Simulation summary

formula, symmetry, case, expt., functional, result
Ga2SeS, Pmn21, -, -, OFR2, theoretical energy band gap 1.50 eV
gold indium bismuth antimonide (Au4In4Bi3Sb), Cm, -, -, DFT-PBEsol, unit cell dimension a 8.196 Å; unit cell dimension b 4.732 Å; c lattice constant 16.02 Å
zirconium iridium silicide (ZrIr2Si), -, "slab model of the (001) surface, approximately 10 Å thick, indexed in the unit cell of the ordered structure", -, DFT-PBEsol, WF 4.59 eV
B2 NiMn, Pm-3m, "gold incorporated on the nickel sublattice, 1 of 16 replaced", -, MACE-MPA-0 (machine-learned potential), substitutional energy 0.46 eV
niobium vanadium carbide (NbVC), C2/m, -, -, DFT (r2SCAN), atomic volume 12.6 A^3/atom
Ni-Fe compound NiFe, I4_1/amd, "(101) facet, 12.5 Å thick layer", -, hybrid DFT (HSE06), electronic DOS in a window of about ±0.2 eV centered on the Fermi energy 0.234 states/eV per atom; DOS spin polarization near EF -9.50 %; maximum local spin moment 3.344 μB
lithium vanadium fluoride (Li2VF6), P4_2/mnm, "neutral lithium interstitial, 36-atom supercell", -, PBEsol+U, total spin moment per cell 5 μB; maximum local spin moment 1.223 μB
Ag2Te3Mo3O16, C2, "neutral oxygen vacancy (site 4 of 8), 24-atom supercell", undoped Ag2Te3Mo3O16 (C2): band gap = 2.85 eV, DFT (r2SCAN), theoretical largest energy gap near the Fermi level 1.566 eV; theoretical HOMO-LUMO energy gap ΔEHL 1.566 eV